Simulation summary

| Formula | Space group | System | Functional | Remark | Result |
|---|---|---|---|---|---|
| F1 O3 Se1 Y1 | P2_1/c | hydrogen on the oxygen site (3-fold site), substituted fraction x = 1/12 | PBEsol | doubtful: the result may have an error that comes from the set-up or the analysis | largest spin moment on one atom 0.177 μB |
| Ag2 S5 Sr2 U1 | C2/m | - | HSE06 | - | largest spin moment on one atom 2.062 μB |
| O8 U3 | P-31m | - | BLYP+U+SOC | - | largest spin moment on one atom 0.709 μB; largest orbital moment on one atom, in size 1.124 μB |
| Co1 Hg1 Zr1 | P-62m | - | OFR2 | doubtful | largest spin moment on one atom 0.534 μB |